transition-state theory on rev-vdW-DF2//r2SCAN+rVV10 (no better than guessing on published processes) gives the initial uptake of methoxo(methyl)bis(methylcyclopentadienyl)hafnium after the inhibitor pyridine (100 Pa; a full layer wherever it stays) on Cu(111) (clean) vs. a-SiO2 (4.1 OH nm⁻²) (precursor pressure of 10 Pa) (remark: this method missed its lab check on sticking probabilities; first steps on ideal surfaces, not a film's selectivity; one patch of a glass that a learned potential made; the limits are for a further step that takes 1 s or no time; the reference surface relaxed to a lower form; the slab has a lower form; this approach missed its lab check on selectivity; uptake on Cu(111) may be too low) a lower bound on the orders of magnitude by which uptake is faster on Cu(111) than on SiO2 at 150 °C of -11.7, a lower bound on the orders of magnitude by which uptake is faster on Cu(111) than on SiO2 at 250 °C of -10.0, a lower bound on the orders of magnitude by which uptake is faster on Cu(111) than on SiO2 at 350 °C of -8.3, an upper bound on log10 of the uptake-rate ratio, Cu(111) to SiO2, at 150 °C of -3.4, an upper bound on log10 of the uptake-rate ratio, Cu(111) to SiO2, at 250 °C of -3.3 and an upper bound on log10 of the uptake-rate ratio, Cu(111) to SiO2, at 350 °C of -2.7.